Calculated properties

| crystal | space group | system | theory | result | measured |
|---|---|---|---|---|---|
| SnGe4Si | Imm2 | - | r2SCAN | frequency of the lowest Γ-point optical mode (negative values denote imaginary frequencies) 64.73 1/cm | - |
| Au2AgCuIn2 | C2 | - | MACE-MPA-0 (machine-learned potential) | frequency of the lowest Γ-point optical mode (negative values denote imaginary frequencies) 23.23 1/cm | - |
| InGaNAs | Pmn2_1 | biaxial ε_∥ = -1%, (001) plane | PET-OMat-S (machine-learned potential) | frequency of the lowest Γ-point optical mode (negative values denote imaginary frequencies) 70.04 1/cm | - |
| hafnon (HfSiO4) | - | [001] axis strained uniaxially by +1% | PBEsol | frequency of the lowest Γ-point optical mode (negative values denote imaginary frequencies) 138.1 1/cm | - |
| tetragonal scheelite BiVO4 | I41/a | -2% biaxial strain in the (001) plane | r2SCAN | frequency of the lowest Γ-point optical mode (negative values denote imaginary frequencies) 69.08 1/cm; average electronic part of the relative permittivity 6.449; orientationally averaged refractive index in the long-wavelength limit 2.540; birefringence (n_e − n_o) -0.213 | unstrained BiVO4 (phase not stated): refractive index = 2.45 (at 670 nm, mean index) |
| TaP | I41md | -1.2% uniaxial strain along [001] | PET-MAD-S 1.6 (machine-learned potential) | frequency of the lowest Γ-point optical mode (negative values denote imaginary frequencies) 129.9 1/cm | - |
| intermetallic Mg2La | Fd-3m | - | PBEsol | frequency of the lowest Γ-point optical mode (negative values denote imaginary frequencies) 59.21 1/cm | - |
| intermetallic V7Al | Cmmm | - | PBEsol | frequency of the lowest Γ-point optical mode (negative values denote imaginary frequencies) 139.9 1/cm | - |
| Sc2Te (scandium telluride) | I4/mmm | biaxial ε_∥ = -1.5%, (001) plane | PBEsol | frequency of the lowest Γ-point optical mode (negative values denote imaginary frequencies) 89.70 1/cm | - |
| Sc3GaN4 | I4/mmm | - | r2SCAN | frequency of the lowest Γ-point optical mode (negative values denote imaginary frequencies) 54.91 1/cm | - |
| ordered Ta0.5Nb0.5Rh2Al3 | I4/mmm | - | PET-OMat-S (machine-learned potential) | frequency of the lowest Γ-point optical mode (negative values denote imaginary frequencies) 102.5 1/cm | - |
| Ba3Mg2Cu2As4 (barium magnesium copper arsenide) | P-3m1 | - | HSE06 | frequency of the lowest Γ-point optical mode (negative values denote imaginary frequencies) 47.13 1/cm | - |